Computed values

HSE06 gives the (001) surface of FeCo3Ge (Cmcm) (7.9 Å film) a calculated E_gap of 0.00 eV. HSE06 gives the (100) Nb8V2Mo surface (C2/m) (15.1 Å slab) a calculated E_gap of 0.00 eV. r2SCAN gives the (110) surface of CdZnTe2 (Pmc21) (11.5 Å film) a calculated E_gap of 1.86 eV. HSE06 gives the (110) surface of Ta3W4Mo (P4/mmm) (9.0 Å film) a calculated E_gap of 0.00 eV. vdW-DF2 predicts that TiV3Mo4Pd4 (I4mm) has a calculated E_gap of 0.00 eV. BEEF-vdW predicts that the (101) VSn surface (I4/mmm) (12.4 Å slab) has a calculated E_gap of 0.00 eV. HSE06 predicts that the (010) Pd4Au3 surface (Immm) (5.9 Å slab) has a calculated E_gap of 0.00 eV. r2SCAN predicts that Hg6Zn5CdSe4Te8 (Fmm2) has a calculated E_gap of 0.18 eV. HSE06 predicts that the (100) NdSF surface (P4/nmm) (5.8 Å slab) has a calculated E_gap of 2.52 eV. In experiments on bulk NdSF (tetragonal, PbFCl type, P4/nmm), the optical gap is 2.6 eV (diffuse reflectance). HSE06 gives Ti3Re8Al (P3m1) a calculated E_gap of 0.00 eV. r²SCAN-L predicts that ordered Ir2Te0.75S2.25 (P1) has a calculated E_gap of 0.35 eV. PBEsol gives a slab cut parallel to the (0001) plane of NbRu3 (thickness ~9 Å, Cu replacing the outermost Ru atoms) a calculated E_gap of 0.00 eV. CAM-B3LYP predicts that ordered Au2Zn0.5Hg0.5GeS4 (Pm) has a calculated E_gap of 4.34 eV. r2SCAN gives a slab cut parallel to the (100) plane of HfNbPd (slab thickness of about 8 Å, surface indexed in the ordered cell) a calculated E_gap of 0.00 eV. HSE06 gives the (0001) Ni6Ga8Al surface (R-3) (9.7 Å slab) a calculated E_gap of 0.00 eV. HSE06 predicts that Nb2Te3 (P21/m) has a calculated E_gap of 0.00 eV.